First-principles data

tetragonal Al$_2$Rh$_2$CoCrTi$_2$ (P-4m2) by r2SCAN -> Co–Al nearest-neighbor distance 2.58 Å, Rh–Al nearest-neighbor distance 2.58 Å, Ti–Co nearest-neighbor distance 2.59 Å, Ti–Rh nearest-neighbor distance 2.59 Å, Ti–Cr nearest-neighbor distance 2.63 Å
hexagonal ZnRhTa (P6$_3$/mmc) by r2SCAN -> Rh–Zn nearest-neighbor distance 2.53 Å, Ta–Ta nearest-neighbor distance 2.66 Å
tetragonal AlGa$_2$AgCa (I-4m2) by r2SCAN -> Ga–Ga nearest-neighbor distance 2.46 Å, Ag–Ga nearest-neighbor distance 2.62 Å, Ga–Al nearest-neighbor distance 2.62 Å, Ca–Ga nearest-neighbor distance 3.23 Å
monoclinic C$_{10}$H$_7$FN$_2$O$_2$ (P2$_1$) by r2SCAN+rVV10 -> H–N nearest-neighbor distance 1.02 Å, C–H nearest-neighbor distance 1.08 Å, C–O nearest-neighbor distance 1.22 Å, C–C nearest-neighbor distance 1.35 Å, C–F nearest-neighbor distance 1.35 Å
rhombohedral YRbPo$_2$ (R-3m) by r2SCAN+rVV10 -> Y–Po nearest-neighbor distance 3.18 Å, Rb–Po nearest-neighbor distance 3.67 Å
V2O2F3 (P-1) by r2SCAN+U -> V–O nearest-neighbor distance 1.75 Å, V–F nearest-neighbor distance 1.92 Å
monoclinic Sb$_3$Te$_2$S$_2$ (C2/m) by r2SCAN+rVV10 -> Sb–S nearest-neighbor distance 2.69 Å, Sb–Te nearest-neighbor distance 3.02 Å
Gd2Ni17 (P63/mmc) by r2SCAN -> Ni–Ni nearest-neighbor distance 2.32 Å, Gd–Ni nearest-neighbor distance 2.81 Å
Zr2IrZn6 (P-3m1) by r2SCAN -> Ir–Zn nearest-neighbor distance 2.50 Å, Zr–Zn nearest-neighbor distance 2.92 Å
monoclinic TiRb$_2$HF$_7$ (P2$_1$/m) by r2SCAN -> H–F nearest-neighbor distance 0.96 Å, Ti–F nearest-neighbor distance 1.86 Å, Rb–F nearest-neighbor distance 2.85 Å
monoclinic MgLa$_4$Te$_7$ (Cm) by r2SCAN+rVV10 -> Mg–Te nearest-neighbor distance 2.94 Å, La–Te nearest-neighbor distance 3.14 Å
tetragonal CuBaGe$_3$ (I4mm) by r2SCAN -> Cu–Ge nearest-neighbor distance 2.52 Å, Ba–Ge nearest-neighbor distance 3.41 Å